r2SCAN+U gives Cr1 Ni5 O24 P6 [R3] a P–O nearest-neighbor distance of 1.50 angstrom, a Cr–O nearest-neighbor distance of 1.83 angstrom and a Ni–O nearest-neighbor distance of 1.94 angstrom.

DFT-r2SCAN gives YMo6Se4S4 [P1] a Mo–S nearest-neighbor distance of 2.41 angstrom, a Mo–Se nearest-neighbor distance of 2.54 angstrom and an Y–S nearest-neighbor distance of 2.70 angstrom.

DFT-r2SCAN gives Cd2 O5 Te1 [C2/c] a Te–O nearest-neighbor distance of 1.89 angstrom and a Cd–O nearest-neighbor distance of 2.20 angstrom.

r2SCAN+U+rVV10 predicts that Rb3VCl6 [C2/c] has a V–Cl nearest-neighbor distance of 2.37 angstrom and a Rb–Cl nearest-neighbor distance of 3.16 angstrom.

r2SCAN+rVV10 predicts that Tl2Ag2ThTe4 [C2/m] has an Ag–Te nearest-neighbor distance of 2.82 angstrom, a Th–Te nearest-neighbor distance of 3.14 angstrom and a Tl–Te nearest-neighbor distance of 3.39 angstrom.

r2SCAN+U predicts that Cr1 Mo1 Np1 O6 [P-31c] has a Cr–O nearest-neighbor distance of 1.98 angstrom, a Np–O nearest-neighbor distance of 2.08 angstrom and a Mo–O nearest-neighbor distance of 2.13 angstrom.

DFT-r2SCAN gives cubic perovskite strontium metagermanate a Ge–O nearest-neighbor distance of 1.90 angstrom and a Sr–O nearest-neighbor distance of 2.69 angstrom.

DFT-r2SCAN gives In5 Mg1 Zr2 [Pbam] a Mg–In nearest-neighbor distance of 3.05 angstrom and a Zr–In nearest-neighbor distance of 3.10 angstrom.